DFT results

Formula, Space group, Theory, Remark, Result
Nb1 O5 V1, Pmn21, HSE06+D3(BJ), -, electron effective mass 1.43 m_e
Nb5Ag, Cmmm, MACE-MPA-0 (machine-learned potential), without LO-TO splitting, highest zone-center phonon 197 cm-1
Cd1 S3 Te2 Zn4, P1, DFT (PBEsol), -, volume 23.3 Å³/atom
C2 Ga1 Ni1 V4, P-6m2, MACE-MPA-0 (machine-learned potential), -, formation energy -0.41 eV/atom